DFT results

Calculations on pristine a-HfO₂ after substitution of S for 7.5 O/nm² (1.20 nm^2 surface supercell) with RPBE//r2SCAN+rVV10 (remark: a rebuilt layer, which a real surface needn't reach; one patch of a glass that a learned potential made; the slab may be too thin) yield a shift of the vacuum level from the unmodified surface (against the potential deep in the slab) of 1.11 eV. Calculations on initially bare Si(111), with adatoms and rest atoms (2×2), after adsorbing 1.3 H per nm² (1.53 nm² cell) with HSE06//r2SCAN+rVV10 (remark: r2SCAN+rVV10 missed its lab check on level shifts) yield a shift of the vacuum level from the unmodified surface (against the potential deep in the slab) of -0.05 eV.